Formula & Symmetry & Theory & Pressure coefficient dω/dp of the highest optical phonon [cm-1/GPa] & Gruneisen parameter of the highest phonon mode & Lowest Grüneisen parameter among modes from 50 cm-1 upward & Bulk modulus of elasticity [GPa] \\
\hline
Ba$_{2}$Ta$_{2}$O$_{7}$ & Cmcm & r2SCAN & 5.7 & 0.62 & -0.2 & 94 \\
Ca$_{5}$Ga$_{6}$O$_{14}$ & Cmc2$_{1}$ & r2SCAN & 7.6 & 1.03 & -1.7 & 106 \\